Calculated properties

BEEF-vdW gives LaPdIn4Ga2 (P4/mmm) a density of states within about 0.4 eV of the Fermi level of 0.347 states/eV per atom.
PBEsol gives Ga<sub>As</sub> (site 1 of 3) in orthorhombic CuGe<sub>3</sub>As<sub>4</sub> (Pmn2<sub>1</sub>, No. 31) (sublattice concentration 1/16) a substitution energy of -0.24 eV.
r2SCAN predicts that Li3VS3Se (R3m) (remark: doubtful: two programs disagree under PBEsol) has a volume of 26.6 Å³/atom.
WC gives the (11-20) surface of BaVAsO6 (P312) (10.0 Å film) an electron affinity of 4.96 eV.
PBEsol gives a neutral Au-on-Tm antisite in TmNi4Au (F-43m) (24-atom cell) (remark: doubtful) a net spin moment of the cell of 8.414 μB.
HSE06 predicts that a tetragonal Sc<sub>5</sub>As<sub>4</sub>Se(110) slab (I4/m, No. 87) (thickness t = 6.0 Å) (remark: doubtful: it includes the strain energy of another functional's geometry) has a surface energy of 1.24 J/m2.
HSE06 predicts that In substituting for Sn in NbNiSn (P63/mmc) (1 in 12) has a density of states within about 0.4 eV of the Fermi level of 0.429 states/eV per atom.
PBEsol predicts that tetragonal Mg<sub>5</sub>La<sub>2</sub>Y intermetallic (I4/mmm, No. 139) has a lowest optical phonon at the zone centre (negative if imaginary) of 67.00 cm⁻¹.
r2SCAN+SOC predicts that ScZr5Rh6 (Cmmm) has a density of states within about 0.4 eV of the Fermi level of 0.858 states/eV per atom.
rVV10 gives a two-dimensional (2D) nanosheet of monoclinic ZrPt<sub>2</sub>S<sub>6</sub> (zirconium platinum sulfide) (C2/m, No. 12) (thickness of 2 layers) (remark: doubtful: the cells may differ in a second way, such as a distortion that only some of them made, so their differences needn't come from the stated change) an electron affinity of 5.16 eV.
HSE06 predicts that the (110) surface of Ti3MoSi4 (Cmc21) (11.7 Å film) has a density of states within about 0.2 eV of the Fermi level of 0.468 states/eV per atom.
r2SCAN+rVV10 predicts that Va<sub>Po</sub><sup>0</sup> in hexagonal NiPo (P6<sub>3</sub>/mmc, No. 194) (Ni-rich limit, 32-atom supercell) has a formation energy of 1.85 eV.
r2SCAN predicts that a neutral Ir-on-Sc antisite (15-fold site) in Sc3IrO (Cmcm) (30-atom cell) has a largest shift of a host atom of 0.368 Å.
HSE06 predicts that the (001) facet of tetragonal HfAg intermetallic (P4/nmm, No. 129) (thickness t = 6.5 Å) has a calculated band gap of 0.00 eV.
r2SCAN+SOC predicts that a neutral Rh vacancy (4-fold site) in SrRh2Zn2 (I4/mmm) (30-atom cell, from the pure elements) (remark: doubtful: it includes the strain energy of another functional's geometry) has a formation energy of 0.54 eV.
HSE06 predicts that tetragonal TiNi<sub>5</sub>Cu<sub>2</sub> intermetallic (I4/mmm, No. 139) has a density of states within about 0.4 eV of the Fermi level of 0.365 states/eV per atom.
HSE06 gives PtAg2Cu5 (Cm) a density of states within about 0.4 eV of the Fermi level of 0.243 states/eV per atom.
HSEsol predicts that the (100) facet of tetragonal HfNbAg intermetallic (P4/nmm, No. 129) (thickness t = 6.8 Å) has a density of states within about 0.2 eV of the Fermi level of 0.758 states/eV per atom.
HSE06 predicts that Ga<sub>Al</sub> (15-fold site) in triclinic Fe<sub>3</sub>Al<sub>2</sub>Si<sub>3</sub> (iron aluminum silicide) (P-1, No. 2) (sublattice concentration 1/8) has a substitution energy of 0.56 eV.
r2SCAN predicts that Va<sub>Y</sub><sup>0</sup> (next to 4 Ga and 3 Pd) in monoclinic Y<sub>2</sub>PdGa intermetallic (P2<sub>1</sub>/m, No. 11) (32 atoms per supercell) has a density of states within about 0.4 eV of the Fermi level of 0.663 states/eV per atom.
r2SCAN gives trigonal Hf<sub>3</sub>FeCo<sub>2</sub> intermetallic (P-3m1, No. 164) a density of states within about 0.4 eV of the Fermi level of 0.442 states/eV per atom, a spin polarisation near the Fermi level of 50.90 % and a largest spin moment on one atom of 1.342 μB.
HSEsol predicts that the (100) facet of tetragonal Hf<sub>2</sub>CoGe<sub>2</sub> (hafnium cobalt germanide) (P4/mbm, No. 127) (thickness t = 9.3 Å) has a calculated band gap of 0.00 eV.
LDA gives Va<sub>F</sub><sup>0</sup> (site 6 of 6) in triclinic TlHSnF<sub>6</sub> (P1, No. 1) (36 atoms per supercell) a calculated widest gap near the Fermi level of 1.867 eV and a calculated gap between filled and empty levels of 0.113 eV.
r2SCAN predicts that Li<sub>Co</sub> in Heusler Co<sub>2</sub>MnGe (sublattice concentration 1/16) has a density of states within about 0.4 eV of the Fermi level of 0.401 states/eV per atom, a net spin moment of the cell of 40.49 μB and a largest spin moment on one atom of 3.362 μB.